Simulation summary

N diffusion along the Σ9 (114)[1-10] symmetric tilt grain boundary in bcc Ta by PBEsol (remark: the same calculation in r2SCAN missed its lab check) => E(substitutional N) − E(most stable N state there) 1.38 eV, energy of interstitial N above the most favourable N configuration there 0.00 eV
N diffusion along the coincidence interface of Mo(110) with Ti-terminated TiN(111), matched at 14:13 surface cells, rotated by 0.8°, TiN strained by 0.2% and -2.7% by r2SCAN (remark: this method missed its lab check; an idealized interface) => E(substitutional N) − E(most stable N state there) 2.74 eV, energy of interstitial N above the most favourable N configuration there 0.00 eV
nitrogen diffusion along the CSL heterointerface of Rh(111) and O-terminated low-quartz SiO<sub>2</sub>(0001), 13:4 lattice match, 13.9° rotation, strains of -1.5% and -1.5% in SiO<sub>2</sub> by PBEsol (remark: the same calculation in r2SCAN missed its lab check; an idealized interface) => E(substitutional N) − E(most stable N state there) 0.35 eV
N diffusion along the Σ13 (320)[001] symmetric tilt grain boundary in fcc Cu by PBEsol (remark: the same calculation in r2SCAN missed its lab check) => E(substitutional N) − E(most stable N state there) 0.41 eV, energy of interstitial N above the most favourable N configuration there 0.00 eV